Q: What does DFT-PBEsol give for a free-standing 2D crystal of titanium tin selenide TiSnSe₄?
A: The work function is 5.69 eV.